Calculated properties

RPBE ΔSCF on r²SCAN+rVV10 geometries predicts that an O atom (in C4CoO4; bonded to C; O-C 1.14 Å; one of 2 alike) of reacted Co2(CO)8 (split into 2 × C4CoO4 (on Cu)) on bare Cu(111) (coverage 1.14 per nm²) (remark: not checked against measurements; other products may be lower; a charge-transfer final state, so the main line may lie higher) has a ΔEB(O 1s) + Φ(adsorbate-free surface), relative to the average over 6 O bonded to C in gaseous Co2(CO)8 of -2.14 eV.
HSE06 ΔSCF on r²SCAN geometries gives an O atom (neighbours Ga at 1.84 Å (which has 4 O), Zn at 1.87 Å (4 O), Ga at 1.95 Å (3 O); 3.39 Å from the defect) at an O vacancy holding one H (charge -1; as H on metal; the missing O was bonded to 1 Ga and 3 Zn; nearest metals Zn at 1.9 Å, Zn at 2.0 Å, Ga at 2.1 Å, Zn at 2.7 Å and Ga at 2.8 Å) in amorphous In-Ga-Zn oxide (In:Ga:Zn = 1:3:6) (remark: not checked against measurements; a learned potential made the glass; metals trap two of the electrons, and in HSE06 such forms are almost never as stable as charge +1; without the cell's charged background, about 0.2 eV higher per unit of positive charge) an O 1s core-level shift (CLS) from the mean O binding energy in the pristine film of -0.12 eV.
HSE06 ΔSCF gives an O atom (bonded to 1 H at 1.02 Å and 1 N at 1.36 Å with an angle of 106°; bonded to the added H and N; 3.6 Å into the amorphous InGaZnO4 from the interface) at N on O's site with added H (charge +5; spin moment 1 μB; 3.7 Å into the amorphous InGaZnO4 from the interface) in a stack of amorphous Al2O3 on amorphous InGaZnO4 (remark: atoms' shifts narrowly missed their lab check; one small model of the interface; the mean of any spin-split line; includes a wider rearrangement of the stack; an unsure alignment; atoms move off their sites) a defect-induced shift in the O 1s binding energy of the same atom of 3.62 eV.
r²SCAN ΔSCF on HSE06 geometries predicts that an O atom (bonded to 1 Si at 1.66 Å and 2 Hf at 2.14 to 2.44 Å; 1.7 Å from the defect's centre; 0.4 Å into the amorphous HfO2 from the SiO2/HfO2 interface nearest the channel's upper face) at an O vacancy (charge 0; 0.1 Å into the amorphous HfO2 from the SiO2/HfO2 interface nearest the channel's upper face) in a stack of HfO2/SiO2 on Si(001) (remark: atoms' shifts narrowly missed their lab check; one small model of the interface; includes a wider rearrangement of the stack; atoms move off their sites; a final state kept from drawing electrons into an empty level) has a defect-induced shift in the O 1s binding energy of the same atom of 0.30 eV.
HSE06 ΔSCF on r²SCAN geometries gives interstitial oxygen neighboring lanthanum replacing aluminum in alpha-aluminum(III) oxide (charge -2, atom: O with 4 Al at 1.86 to 1.90 Å and 4 O at 2.19 to 2.40 Å, part of the defect) (remark: such values missed their lab check) a ΔBE(O 1s) vs. defect-free bulk of -2.08 eV.
HSE06 ΔSCF on r²SCAN geometries predicts that an O atom (neighbours In at 2.04 Å (which has 4 O), In at 2.11 Å (5 O), In at 2.30 Å (5 O), In at 2.35 Å (6 O); 2.62 Å from the defect) at an O vacancy holding one H (charge +1; as H on metal; the missing O was bonded to 3 In and 1 Zn; nearest metals In at 1.9 Å, In at 2.3 Å, In at 2.3 Å, Zn at 2.7 Å and In at 3.3 Å) in amorphous ternary oxide containing indium and zinc in a mole ratio of 2 to 1 (remark: not checked against measurements; a learned potential made the glass; without the cell's charged background, about 0.2 eV higher per unit of positive charge) has an O 1s core-level shift (CLS) from the mean O binding energy in the pristine film of 0.16 eV.
r²SCAN ΔSCF predicts that titanium replacing gallium neighboring aluminum replacing gallium in beta-gallium sesquioxide (space group C2/m) (charge +1, on the Ga site with 6 O at 1.94 to 2.07 Å, atom: O with 1 Ga at 1.88 Å, 1 Ti at 1.89 Å and 1 Al at 1.96 Å, 1.9 Å from the defect) (remark: such values missed their lab check) has an O 1s binding energy shift with respect to the corresponding site in the pristine bulk of 0.74 eV, a ΔEB(O 1s) relative to the perfect-crystal O site average of 0.52 eV, an initial-state term of ΔEB(O 1s) (defective minus perfect crystal, same site) of 0.90 eV and a final-state relaxation contribution to the O 1s BE shift from the perfect-lattice value at the same site of -0.16 eV.
r²SCAN ΔSCF gives a silicon monovacancy neighboring fluorine replacing oxygen in hafnon (hafnium(IV) silicate) (charge -3, atom: O with 2 Hf at 1.92 to 1.97 Å, 1.8 Å from the defect) (remark: such values missed their lab check) a ΔBE(O 1s) vs. defect-free bulk of -3.17 eV, an initial-state O 1s binding-energy shift with respect to the pristine crystal of -2.59 eV and a final-state contribution to the O 1s core-level shift relative to the perfect crystal of -0.58 eV.
PBEsol ΔSCF on HSE06 geometries predicts that an O atom (bonded to 4 Hf at 2.06 to 2.50 Å; 2.6 Å from the defect's centre; 4.3 Å into the amorphous HfO2 from the interface) at an O vacancy (charge 0; 5.1 Å into the amorphous HfO2 from the interface) in a stack of a-HfO2/a-Al2O3 stack (remark: atoms' shifts narrowly missed their lab check; one small model of the interface) has an O 1s chemical shift from the average binding energy in the bulk-like region of the amorphous HfO2 in the absence of the defect of -0.04 eV, an O 1s core-level shift in the initial-state approximation, relative to the average for atoms inside the amorphous HfO2 in the absence of the defect of 0.08 eV and a final-state contribution to the O 1s core-level shift relative to the mean line inside defect-free amorphous HfO2 of -0.12 eV.
HSE06 ΔSCF on r²SCAN geometries predicts that the O atom (of those within 4 Å) whose 1s level changes most at interstitial H (charge -1) in amorphous ternary oxide containing indium and gallium in a mole ratio of 1 to 1 (remark: not checked against measurements; a learned potential made the glass; without the cell's charged background, about 0.2 eV higher per unit of positive charge; some sites include a lasting rearrangement of the glass; most sites probably have a lower form) has an O 1s core-level shift (CLS) averaged over 32 sites and referenced to the mean O binding energy in the defect-free film of -0.19 eV, an O 1s core-level binding energy shift relative to the O average in the defect-free film (minimum over 32 sites) of -0.80 eV, a highest of 32 site-resolved oxygen 1s binding-energy shifts, with the oxygen mean in the defect-free film taken as zero of 0.59 eV, a mean O 1s core-level binding-energy shift over the 3 sites bonded to 3 Ga (relative to the O mean in the defect-free film) of 0.23 eV, an O 1s XPS binding energy shift from the oxygen average of the defect-free film, mean of the 7 sites coordinated to 2 In and 1 Ga of -0.38 eV and an O 1s XPS binding energy shift from the oxygen average of the defect-free film, mean of the 4 sites coordinated to 2 In and 2 Ga of 0.07 eV.
r²SCAN ΔSCF gives an O atom (neighbours Ga at 1.90 Å (which has 4 O), Ga at 1.94 Å (4 O), Zn at 2.00 Å (4 O), Zn at 2.22 Å (4 O); 2.38 Å from the defect) at an O vacancy with one H 2.4 Å away (charge -1; as H on metal; the missing O was bonded to 3 Ga; the metals nearest to the vacant site are Ga at 1.5 Å, Ga at 1.7 Å, Ga at 2.1 Å, Ga at 3.1 Å and Zn at 3.4 Å) in amorphous Ga-Zn oxide (Ga:Zn = 5:1) (remark: not checked against measurements; a learned potential made the glass; metals trap two of the electrons; without the cell's charged background, about 0.2 eV higher per unit of positive charge) an O 1s core-level shift (CLS) from the mean O binding energy in the pristine film of -0.66 eV.
r²SCAN ΔSCF on r²SCAN+rVV10 geometries gives an O atom (in a molecule with no bond to the surface; bonded to H and C; donating an H bond to O) of intact adsorbed EtCOOH on TMS-functionalized α-cristobalite SiO2(101) with 2.4 O-TMS and 2.4 OH per nm² (coverage = 0.61/nm2) (remark: not checked against measurements; one of several forms of this termination; at best metastable, as a reacted form is lower) a core-level O 1s binding-energy shift (relative to O bonded to H and C in gaseous EtCOOH) of -1.59 eV, an initial-state part of the O 1s shift (relative to O bonded to H and C in gaseous EtCOOH) of -0.36 eV and a final-state (screening) part of the O 1s shift (relative to O bonded to H and C in gaseous EtCOOH) of -1.23 eV.
RPBE ΔSCF on r²SCAN+rVV10 geometries gives an O atom (bonded to 3 Ta of the surface) of reacted N2O (split into N2 (on Ta) and O (on Ta)) on clean Ta(110) (coverage = 0.81/nm2) (remark: not checked against measurements; other products may be lower) an O 1s binding energy shift relative to O bonded to N in gas-phase N2O (work function of the adsorbate-free surface added) of -6.31 eV.
PBEsol ΔSCF on r²SCAN geometries gives hydrogen at an interstitial site neighboring fluorine replacing oxygen in alpha-quartz germanium(IV) oxide (space group P3121) (charge 0, atom: O with 2 Ge at 1.76 to 1.79 Å, 2.6 Å from the defect) (remark: such values missed their lab check) a ΔBE(O 1s) vs. defect-free bulk of -0.34 eV.
PBEsol ΔSCF on HSE06 geometries gives an O atom (bonded to 2 Al at 1.72 to 1.93 Å and 1 In at 2.11 Å; 2.4 Å from the defect's centre; 0.9 Å into the amorphous Al2O3 from the interface) at an O vacancy (charge +2; 0.1 Å into the amorphous In3GaZn2O8 from the interface) in a stack of amorphous Al2O3 on amorphous In3GaZn2O8 (remark: atoms' shifts narrowly missed their lab check; one small model of the interface; includes a wider rearrangement of the stack; atoms move off their sites) an O 1s chemical shift from the average binding energy in the bulk-like region of the amorphous Al2O3 in the absence of the defect of -0.17 eV, an O 1s core-level shift in the initial-state approximation, relative to the average for atoms inside the amorphous Al2O3 in the absence of the defect of 0.38 eV and a final-state contribution to the O 1s core-level shift relative to the mean line inside defect-free amorphous Al2O3 of -0.55 eV.
LAK ΔSCF on r²SCAN geometries gives an O atom (neighbours Ga at 1.84 Å (which has 4 O), Zn at 1.92 Å (3 O), Zn at 1.93 Å (4 O); 2.82 Å from the defect) at an O vacancy holding one H (charge -1; as H on metal; the missing O was bonded to 1 Ga and 3 Zn; nearest metals Zn at 1.7 Å, Zn at 1.9 Å, Ga at 2.2 Å, Zn at 2.6 Å and Ga at 3.2 Å) in amorphous ternary oxide containing gallium and zinc in a mole ratio of 1 to 1 (remark: not checked against measurements; a learned potential made the glass; metals trap two of the electrons; without the cell's charged background, about 0.2 eV higher per unit of positive charge) an O 1s core-level shift (CLS) from the mean O binding energy in the pristine film of -0.47 eV.